Calculated properties

- rhombohedral Bi3 Sb1 [R3m], +1.5% biaxial strain in the (0001) plane: PET-OMAD-S (machine-learned potential) wavenumber of the lowest-lying optical phonon at the Brillouin zone centre (negative if imaginary) 48.86 cm⁻¹
- rhombohedral Cu7 Mo3 Ti3 [R3m]: LDA theoretical Eg 0.0 eV
- trigonal ordered GaP0.5Sb0.5 [P3m1], +1% biaxial strain in the (0001) plane: PBE+D3 near-Fermi-level density of states (DOS, window half-width ≈ 0.2 eV) 0.057 states/eV per atom
- trigonal ordered CuIn0.5Al0.5Se2 [P-3m1], +2.25% uniaxial strain along [11-20], other dimensions held: PBEsol+D3 theoretical Eg^dir 0.794 eV